Task: estimate the r²SCAN+rVV10 result for tetragonal ZnSb₂ (P4₂/ncm, No. 138).
Answer: net magnetic moment μ 0.0 Bohr magnetons per atom

Task: estimate the r2SCAN meta-GGA result for Th2PdC2 (I4/mmm).
Answer: net magnetic moment μ 0.0 Bohr magnetons per atom

Q: What does r2SCAN meta-GGA give for TeSeO4 (P42/m)?
A: The net magnetic moment μ is 0.0 Bohr magnetons per atom.

Q: What does r2SCAN meta-GGA give for tetragonal samarium orthovanadate (I4₁/a, No. 88) (remark: 4f moments left out)?
A: The net magnetic moment μ is 0.0 Bohr magnetons per atom.

Task: estimate the r2SCAN meta-GGA result for cubic Zr₂RuPd (Fm-3m, No. 225).
Answer: net magnetic moment μ 0.0 Bohr magnetons per atom

Task: estimate the r2SCAN meta-GGA result for Cs8Hf4AsF21 (P3m1).
Answer: net magnetic moment μ 0.0 Bohr magnetons per atom

Task: estimate the HSE06 hybrid DFT result for hexagonal CsCdP (P-6m2, No. 187).
Answer: net magnetic moment μ 0.0 Bohr magnetons per atom

Task: estimate the r²SCAN+rVV10 result for monoclinic BaMo₂As₂ (Cm, No. 8).
Answer: net magnetic moment μ 0.0 Bohr magnetons per atom